Calculated properties

Formula; Symmetry; Case; Theory; Remark; Result
Cu2AgTeS3Cl; Cm; -; rSCAN; doubtful: it includes the strain energy of another functional's geometry; formation enthalpy -0.30 eV per atom
(11-20) PdAuSn2 surface; P-3m1, #164; 4.2 Å thick film; DFT-PBE; doubtful; density of states within about 0.2 eV of the Fermi energy 0.386 states/eV per atom
ordered Mg0.25Cd0.75O; P-43m, #215; -; HSE03; doubtful: it includes the strain energy of another functional's geometry; enthalpy of mixing ΔH_mix from the F-43m end members CdO and MgO 4.669 meV/atom
ordered Sc0.25In0.25Al0.5N; I-4, #82; Cd incorporated on the Al sublattice (Cd_Al) (site 1 of 2), 25% Cd-doped, under -1% (001) epitaxial strain; DFT-PBE; -; "total spin moment per cell 1 μ_B; maximum spin magnetic moment on a single atom 0.157 μ_B"